Calculated properties

With PBE0-D3(BJ) on r2SCAN+rVV10 geometries, we obtain for one NO molecule in amorphous SiOCN with 11% H (modelled as Si40O40N18C10H14) (at one cell's lowest site, centred 2.82 Å from the nearest atom of the undisturbed glass, closest contact O to H 2.72 Å) (remark: not checked against measurements; the glass is a bond-switching model; the search can miss sites where the gas takes an electron or reacts) a solution energy (from the free gas, negative if bound) of -0.29 eV.

With r2SCAN+rVV10 on r2SCAN geometries, we obtain for a single Al impurity atom in glassy SiO<sub>2</sub> with 1 OH group to 6 Si (q = +3 e, Fermi level in mid-gap, arithmetic mean over the global-minimum sites of the cells) (remark: not checked against measurements; the glass is a bond-switching model; the glass settled further in some cells) a solution energy (against bulk Al) of 2.90 eV and a solution energy (against a free Al atom) of -0.84 eV.

Calculations on O bound to the Ti vacancy in TiB<sub>2</sub> [P6/mmm] (relative to the defect-free crystal, O adjacent to 2 B, H<sub>2</sub>O as O source and H<sub>2</sub> as by-product, pure Ti as reservoir for the removed Ti) with PBEsol on rescaled r2SCAN geometries (remark: not checked against measurements) yield a solution energy (without zero-point energy) of 8.50 eV and a solution energy (with zero-point energy from r2SCAN) of 8.30 eV.

With rev-vdW-DF2 on r2SCAN+rVV10 geometries, we obtain for one NH3 molecule in organosilicate glass (SiCOH) with CH3/Si = 1/3 (Si<sub>30</sub>C<sub>10</sub>O<sub>55</sub>H<sub>30</sub> model) (deepest energy well in a single cell, centered 2.28 Å from the closest atom of the undisturbed matrix, with a closest contact of 2.06 Å between N and Si) (remark: not checked against measurements; the glass is a bond-switching model) a solution energy (from the free gas, negative if bound) of -0.52 eV.

With DD-PBE0 on r2SCAN geometries, we obtain for an extra Ni atom in amorphous Al2O3 (charge +1, Fermi level at mid-gap, mean over cells' lowest sites) (remark: not checked against measurements; a learned potential made the glass; the glass settled further in some cells) a solution energy (against a free Ni atom) of -2.84 eV.

Calculations on one Ar atom in low-density amorphous SiO<sub>2</sub> (deepest energy well in a single cell, centered 3.45 Å from the closest atom of the undisturbed matrix, with a closest contact of 3.46 Å between Ar and O) with r2SCAN+rVV10 (remark: not checked against measurements; the glass is a bond-switching model) yield a solution energy (from the free gas, negative if bound) of -0.26 eV and a zero-point correction to the solution energy of 0.00 eV.

With DD-PBE0 on r2SCAN geometries, we obtain for an extra Bi atom in fluorosilicate glass (SiOF) with 7% F (charge +3, Fermi level at mid-gap, mean over cells' lowest sites) (remark: not checked against measurements; the glass is a bond-switching model) a solution energy (against a free Bi atom) of 4.15 eV.

Calculations on a single Ge atom inserted into an amorphous SiN:H network with 20 at.% H (q = +1 e, Fermi level in mid-gap, arithmetic mean over the global-minimum sites of the cells) with HSE06 on r2SCAN geometries (remark: not checked against measurements; the glass is a bond-switching model; the guest binds to a flaw of the glass in some cells) yield a solution energy (against a free Ge atom) of -1.12 eV.

With PBEsol on r2SCAN geometries, we obtain for interstitial copper (Cu<sub>i</sub>) in Ti<sub>2</sub>AlC [P6<sub>3</sub>/mmc] (remark: not checked against measurements) a solution energy (against bulk Cu) of 0.31 eV.

With HSE06 on r2SCAN geometries, we obtain for an excess Rh atom in non-crystalline SiO<sub>2</sub> (q = +2 e, Fermi level in mid-gap, arithmetic mean over the global-minimum sites of the cells) (remark: not checked against measurements; a learned potential made the glass) a solution energy (against a free Rh atom) of 0.61 eV.

Calculations on a lithium atom occupying a tantalum lattice site (Li<sub>Ta</sub>) in Ta<sub>2</sub>N [P-31m] (chemical potentials bounded by the elemental phases or spontaneous vacancy formation, competing compounds not considered) with optB86b-vdW on r2SCAN geometries (remark: not checked against measurements) yield a solution energy (Ta-rich, Li from bulk Li) of 0.96 eV and a solution energy (N-rich, Li from bulk Li) of -0.58 eV.

With HSE06 on r2SCAN geometries, we obtain for an excess Cu atom in non-crystalline Si<sub>4</sub>O<sub>5</sub>N<sub>2</sub> (q = +2 e, Fermi level in mid-gap, arithmetic mean over the global-minimum sites of the cells) (remark: not checked against measurements; a learned potential made the glass) a solution energy (against a free Cu atom) of 0.57 eV.

With PBEsol on rescaled r2SCAN geometries, we obtain for interstitial N in Al [Fm-3m] (most stable site, N next to 4 Al, N taken from N2 gas) (remark: the same calculation in r2SCAN missed its lab check on heats of solution) a solution energy (without zero-point energy) of -0.87 eV and a solution energy (with zero-point energy from r2SCAN) of -0.84 eV.

With r2SCAN meta-GGA, we obtain for B bound to the Ru vacancy in RuSi [Pm-3m] (B next to 2 Si and 4 Ru, host Si displaced off the lattice sites, including the vacancy's formation, B taken from B2H6 with release of H2, removed Ru referred to the pure element) (remark: not checked against measurements) a solution energy (without zero-point energy) of 4.20 eV and a solution energy (with zero-point energy) of 3.88 eV.

Calculations on an added Sn atom in organosilicate glass (SiCOH), methyl-to-silicon ratio 2:3 (q = +1 e, Fermi level in mid-gap, arithmetic mean over the global-minimum sites of the cells) with PBEsol on r2SCAN geometries (remark: not checked against measurements; the glass is a bond-switching model) yield a solution energy (against bulk Sn) of 2.63 eV and a solution energy (against a free Sn atom) of -0.94 eV.

Calculations on one N2 molecule in Si<sub>27</sub>C<sub>18</sub>O<sub>45</sub>H<sub>54</sub> supercell representing low-k OSG (SiCOH) with 2 terminal methyls per 3 Si (deepest energy well in a single cell, centered 3.12 Å from the closest atom of the undisturbed matrix, with a closest contact of 2.66 Å between N and H) with rev-vdW-DF2 on r2SCAN+rVV10 geometries (remark: not checked against measurements; the glass is a bond-switching model) yield a solution energy (from the free gas, negative if bound) of -0.25 eV.

Calculations on one CH4 molecule in hydrogenated amorphous SiC with 42 atomic percent hydrogen (simulated as Si<sub>40</sub>C<sub>44</sub>H<sub>60</sub>) (most stable location in one simulation box, center-to-nearest-atom distance in undisturbed glass: 2.69 Å, shortest H···H contact: 2.19 Å) with PBE0-D3(BJ) on r2SCAN+rVV10 geometries (remark: not checked against measurements; the glass is a bond-switching model) yield a solution energy (from the free gas, negative if bound) of -0.40 eV.

With RPBE on r2SCAN geometries, we obtain for a manganese atom occupying a nitrogen lattice site (Mn<sub>N</sub>) in Ti<sub>2</sub>N [P4<sub>2</sub>/mnm] (chemical potentials bounded by the elemental phases or spontaneous vacancy formation, competing compounds not considered) (remark: not checked against measurements) a solution energy (Ti-rich, Mn from bulk Mn) of 2.34 eV and a solution energy (N-rich, Mn from bulk Mn) of 5.89 eV.

Calculations on an extra Mg atom in hydrogenated amorphous silicon nitride (SiN:H) with 20% H (charge +2, Fermi level at mid-gap, mean over cells' lowest sites) with r2SCAN+rVV10 on r2SCAN geometries (remark: not checked against measurements; the glass is a bond-switching model; the guest binds to a flaw of the glass in some cells) yield a solution energy (against bulk Mg) of 0.09 eV and a solution energy (against a free Mg atom) of -1.73 eV.

With DD-PBE0 on r2SCAN geometries, we obtain for an excess Pb atom in non-crystalline Al<sub>2</sub>O<sub>3</sub> (in the 0 charge state, mean over the most stable site of each cell) (remark: not checked against measurements; a learned potential made the glass; charge or spin leaves the guest in some cells) a solution energy (against a free Pb atom) of 0.67 eV.

With RPBE on r2SCAN geometries, we obtain for Ag on Ti's site in TiC [Fm-3m] (remark: not checked against measurements) a solution energy (against bulk Ag and bulk Ti) of 7.37 eV.

With optB86b-vdW on r2SCAN geometries, we obtain for a nickel atom occupying a ruthenium lattice site (Ni<sub>Ru</sub>) in RuAl [Pm-3m] (chemical potentials bounded by the elemental phases or spontaneous vacancy formation, competing compounds not considered) (remark: not checked against measurements) a solution energy (Ru-rich, Ni from bulk Ni) of -0.32 eV and a solution energy (Al-rich, Ni from bulk Ni) of -1.57 eV.

With PBEsol on r2SCAN geometries, we obtain for a silicon atom occupying a tantalum lattice site (Si<sub>Ta</sub>) in TaC [Fm-3m] (remark: not checked against measurements) a solution energy (against bulk Si and bulk Ta) of 3.23 eV.

Calculations on one triplet O2 molecule in fluorinated silica glass (SiOF) at 7 at.% F (simulated as Si<sub>36</sub>F<sub>8</sub>O<sub>68</sub>) (deepest energy well in a single cell, centered 3.02 Å from the closest atom of the undisturbed matrix, with a closest contact of 3.02 Å between O and F) with r2SCAN+rVV10 (remark: not checked against measurements; the glass is a bond-switching model; the search can miss sites where the gas takes an electron or reacts) yield a solution energy (from the free gas, negative if bound) of -0.31 eV and a zero-point correction to the solution energy of 0.02 eV.

Calculations on one Ar atom in organosilicate glass (SiCOH) with one methyl group to each Si (modelled as Si22C22O33H66) (at one cell's lowest site, centred 2.87 Å from the nearest atom of the undisturbed glass, closest contact Ar to H 2.94 Å) with PBE0-D3(BJ) on r2SCAN+rVV10 geometries (remark: not checked against measurements; the glass is a bond-switching model) yield a solution energy (from the free gas, negative if bound) of -0.20 eV.

With r2SCAN on r2SCAN+rVV10 geometries, we obtain for one Ne atom in hydrogenated amorphous silicon carbonitride (SiCN:H) with 21% H (modelled as Si46N32C26H28) (at one cell's lowest site, centred 2.6 Å from the nearest atom of the undisturbed glass, closest contact Ne to H 2.61 Å) (remark: not checked against measurements; the glass is a bond-switching model) a solution energy (from the free gas, negative if bound) of -0.05 eV.

Calculations on a rhodium atom occupying an aluminum lattice site (Rh<sub>Al</sub>) in CuAl<sub>2</sub> [I4/mcm] (chemical potentials bounded by the elemental phases or spontaneous vacancy formation, competing compounds not considered) with RPBE on r2SCAN geometries (remark: not checked against measurements) yield a solution energy (Cu-rich, Rh from bulk Rh) of -0.75 eV and a solution energy (Al-rich, Rh from bulk Rh) of -0.52 eV.

With HSE06 on r2SCAN geometries, we obtain for an extra Ca atom in organosilicate glass (SiCOH) with one methyl group to three Si (q = +1 e, Fermi level in mid-gap, arithmetic mean over the global-minimum sites of the cells) (remark: not checked against measurements; the glass is a bond-switching model) a solution energy (against a free Ca atom) of -2.18 eV.

Calculations on interstitial carbon (C<sub>i</sub>) in Al<sub>3</sub>Sc [Pm-3m] (lowest-energy site, C coordinated by 4 Al and 2 Sc, C from CH<sub>4</sub> with H<sub>2</sub> as by-product) with r2SCAN+rVV10 on rescaled r2SCAN geometries (remark: not checked against measurements) yield a solution energy (without zero-point energy) of 2.18 eV and a solution energy (with zero-point energy from r2SCAN) of 1.63 eV.

Calculations on one H2O molecule in vitreous AlN (deepest energy well in a single cell, centered 2.48 Å from the closest atom of the undisturbed matrix, with a closest contact of 1.62 Å between H and N) with r2SCAN on r2SCAN+rVV10 geometries (remark: not checked against measurements; a learned potential made the glass; bonds of the glass change; for the intact gas, which may also react with the glass) yield a solution energy (from the free gas, negative if bound) of -0.04 eV.

With r2SCAN meta-GGA, we obtain for an extra La atom in organosilicate low-k glass (SiCOH) with one methyl group bonded to each Si (in the 0 charge state, mean over the most stable site of each cell) (remark: not checked against measurements; the glass is a bond-switching model) a solution energy (against bulk La) of 1.10 eV and a solution energy (against a free La atom) of -2.83 eV.

Calculations on one N2 molecule in vitreous ZrO<sub>2</sub> (deepest energy well in a single cell, centered 2.19 Å from the closest atom of the undisturbed matrix, with a closest contact of 2.28 Å between N and O) with PBE0-D3(BJ) on r2SCAN+rVV10 geometries (remark: not checked against measurements; a learned potential made the glass; for the intact gas, which may also react with the glass) yield a solution energy (from the free gas, negative if bound) of 1.38 eV.